{"formula": "Zr3O4S2", "sg": "I4/mmm", "xc": "DFT-r2SCAN", "magnetic moment per atom [μB/atom]": 0.00}
{"formula": "PbAu2C4N4", "sg": "P4/mmm", "xc": "DFT-r2SCAN", "magnetic moment per atom [μB/atom]": 0.00}
{"formula": "NiCuCl3", "sg": "Cmcm", "xc": "DFT-PBE", "volume per atom [Å3/atom]": 26.6}
{"formula": "SnLa2I2", "sg": "P-3m1", "xc": "DFT-HSE06", "theoretical bandgap energy [eV]": 0.50}
{"formula": "K2ZnTe2", "sg": "I4/mmm", "xc": "DFT-r2SCAN", "volume per atom [Å3/atom]": 62.4}
{"formula": "BiNa2O3", "sg": "C2", "xc": "DFT-r2SCAN", "shear elastic modulus [GPa]": 38, "Young's modulus [GPa]": 95}
{"formula": "B2 AuTm", "xc": "DFT-PBE", "incompressibility [GPa]": 93}
{"formula": "IrMgB", "sg": "P6_222", "xc": "DFT-PBEsol", "magnetic moment per atom [μB/atom]": 0.00}
{"formula": "Tl2Y2SnS5", "sg": "R3m", "xc": "r2SCAN with spin-orbit coupling", "r²SCAN spin-splitting energy ΔE at the VBM [meV]": 24, "r2SCAN Rashba coefficient α_R at the valence band maximum [eV Å]": 0.26, "fraction of the valence-band-edge spin texture along a single axis (r2SCAN) [%]": 50, "spin splitting at the bottom of the conduction band with the r2SCAN meta-GGA [meV]": 8, "CBM Rashba splitting parameter calculated with r²SCAN [eV Å]": 0.27}
{"formula": "RbF (rubidium fluoride)", "sg": "Pm-3m", "experiment": "RbF (Fm-3m): formation enthalpy -131.8 kcal/mol (298 K)", "xc": "DFT-PBE", "formation enthalpy [eV per atom]": -2.55}
{"formula": "orthorhombic perovskite barium uranate(IV)", "xc": "DFT-PBE", "volume per atom [Å3/atom]": 17.3}
{"formula": "Co3CrO4(OH)4", "sg": "Pm", "xc": "r2SCAN+rVV10", "volume per atom [Å3/atom]": 7.0}
{"formula": "MnO(OH)·H2O", "sg": "P2_1", "experiment": "Mn(OH)3 (phase not stated): formation enthalpy -221 kcal/mol, or -1.37 eV/atom (298 K)", "xc": "DFT-r2SCAN", "formation enthalpy [eV per atom]": -1.39}
{"formula": "TaRe2P2", "sg": "P63/mmc", "xc": "DFT-PBE", "crystal density [g/cm3]": 13.79, "energy relative to the most stable decomposition products [meV/atom]": 135, "cohesive energy of the solid [eV per atom]": 6.58, "DOS(E_F) [per eV per atom]": 0.32}
{"formula": "ZnNi9Ta2", "sg": "P4/mmm", "xc": "DFT-r2SCAN", "crystal density [g/cm3]": 11.34, "energy relative to the most stable decomposition products [meV/atom]": 8, "cohesive energy of the solid [eV per atom]": 5.22, "DOS(E_F) [per eV per atom]": 0.10}
{"formula": "CeCs2At6", "sg": "P6_3mc", "xc": "r2SCAN+rVV10", "formation enthalpy [eV per atom]": -1.34}